DFT results

[ωB97X-D3(BJ)] reactant complex (RC) for the ligand-exchange reaction NbH3F2 + AlH3 → NbH4F + AlH2F in the gas phase, spin multiplicity 1: Al-F internuclear distance for the bond formed in going from reactants to products = 4.08 Å, Mayer bond order of the Al–F bond formed in the reaction = 0.00